gaseous MoF3(NH2), name: amidotrifluoromolybdenum / ωB97M-V without VV10//ωB97X-D3(BJ) / dipole moment 3.11 D
GaN, pair made of a Ga vacancy and a substitutional Mn impurity at the Ga site, net spin 2 μB at charge -1 and 3 μB at charge -2 / DFT (r2SCAN) (remark: the spin is unsure; may be a broken-symmetry spin state; such values missed their lab check) / relaxation energy (charge -1, from the geometry of charge -2) 0.42 eV / Huang Rhys factor (charge -1, from the geometry of charge -2) 6.8 / effective phonon energy (charge -1, along the -1/-2 configuration coordinate) 52 meV / relaxation energy (charge -2, from the geometry of charge -1) 0.65 eV / Huang Rhys factor (charge -2, from the geometry of charge -1) 11 / effective phonon energy (charge -2, along the -1/-2 configuration coordinate) 52 meV